Crystal; Space group; System; Functional; Remark; Result
GeO2(100) [P42/mnm]/BaO(100) [Fm-3m] heterojunction, coincidence cell 2; -; -; r²SCAN+rVV10 with HSE06 band edges; -; "Ev(film) - Ev(substrate) -3.77 eV; Ec(film) - Ec(substrate) -3.24 eV"
B2 CaCd; Pm-3m; (211) surface; r2SCAN; -; γ_surf 0.77 J/m^2
WSi2N4 on SbI3; -; -; r²SCAN+rVV10 with HSE06 band edges; this method failed a lab check: barrier for holes; Ev(bottom layer) - Ev(top layer) -0.777 eV
MgWO4(010) [P2/c] with a MoO2(100) [P42/mnm] overlayer; -; -; r²SCAN+rVV10; -; "minimum distance across the interface d_min 1.91 Å; interface dipole barrier 1.42 eV"
ZrO2(110) [Pca21] with a NiAl(110) [Pm-3m] overlayer; -; -; r²SCAN+rVV10; this method failed a lab check: work of separation; interface separation energy 1.88 J/m^2
ZrGe(110) [Pnma] on ZrGeTe4(010) [Cmc21]; -; -; r²SCAN+rVV10 with HSE06 band edges; this method failed a lab check: a barrier's change between two metals on one substrate; "Schottky barrier height for electrons 0.398 eV; Schottky barrier height for holes 0.240 eV"
P-31m Ta2N(10-10) on Pnna GeAsSe(001); -; -; r²SCAN+rVV10; -; "minimum distance across the interface d_min 2.54 Å; interface dipole barrier -0.708 eV"
Nb(110) on HfO2(210) (polar orthorhombic hafnia structure); -; -; r²SCAN+rVV10; -; interfacial separation 1.49 Å